Simulation summary

Within HISS, O interstitial near the amorphous HfO2/amorphous In3GaZn2O8 interface (0.3 Å into amorphous In3GaZn2O8 from interface 2, bonded to 1 Hf + 1 In + 1 O at charge 0 and to 2 Hf + 1 In at charge -2) (remark: one site in one model; shallow levels aren't counted; its depth differs with its charge) is found to have a stable defect charge at E_F − E_V = 0, with E_V that of a-In3GaZn2O8 of 0.00 e and a charge state of lowest formation energy at the conduction band minimum of amorphous In3GaZn2O8 of -2 e. N_O near the a-Al2O3/a-In3GaZn2O8 interface (z = 6.9 Å into amorphous In3GaZn2O8, with z = 0 at interface 1) was studied in HISS (remark: one site in one model; shallow levels aren't counted; includes a wider rearrangement of the stack; a more oxidized form may be more stable), where its stable defect charge at E_F − E_V = 0, with E_V that of a-In3GaZn2O8 equals 5 e and its charge state of lowest formation energy at the conduction band minimum of amorphous In3GaZn2O8 equals -1 e.